tetragonal CoNiSi4 (space group P4/mmm); DFT-LDA; G-modulus: 86 GPa; modulus of elasticity in tension: 225 GPa
CaZrGeO5 (space group P-1); G0W0 with spin-orbit coupling; theoretical band gap Eg: 6.39 eV
rhombohedral Bi6MoO12 (space group R-3); r2SCAN meta-GGA; bulk modulus B: 69 GPa
monoclinic YIn7Se20(10-1) slab (space group Cm); r²SCAN+rVV10; specific surface energy: 0.15 J/m2
triclinic Li16Tl15Zn16CrS32 (space group P1); r2SCAN meta-GGA; ρ: 5.27 g/cm^3; ΔE vs. competing phases: 64 meV per atom; cohesive energy of the solid: 3.15 eV per atom
hexagonal TiPtAl(10-12) slab (space group P63/mmc); r2SCAN meta-GGA; work function: 4.35 eV
monoclinic LaYSiO4(CN2) (space group P21/c); r2SCAN meta-GGA; formation enthalpy: -2.58 eV per atom
tetragonal PrCoSbH (space group P4/nmm); r2SCAN meta-GGA; bulk modulus B: 81 GPa
orthorhombic BaCaSi(201) slab (space group Pnma); r2SCAN meta-GGA; specific surface energy: 0.65 J/m2
hexagonal Ta3AsTe3 (space group P63/m); r2SCAN meta-GGA; G-modulus: 52 GPa; modulus of elasticity in tension: 129 GPa
cubic Ag3Sn2Si3P6 (space group I-43m); r2SCAN meta-GGA; ρ: 4.90 g/cm^3; ΔE vs. competing phases: -49 meV per atom; cohesive energy of the solid: 3.70 eV per atom
Li2BaMg2Si2 (space group R-3m); r²SCAN+rVV10; theoretical band gap Eg: 0.00 eV